1. a free-standing (111) film of 6 cation layers cut from polar orthorhombic (Pca21) Hf0.5Zr0.5O2, polar axis c, Hf and Zr in alternate planes, with 1 × (OH⁻ added on the positive face and H⁺ added on the negative face), doped with 1 Sr for Hf and 1 O vacancy per 45 Å² cell, dopants in the outermost cation layer at the polarization's negative face: LDA on r2SCAN+rVV10 geometries (remark: not checked against measurements; includes a lasting rearrangement of the host) energy of solution of rock-salt SrO with formation of monoclinic HfO₂ -1.469 eV per Sr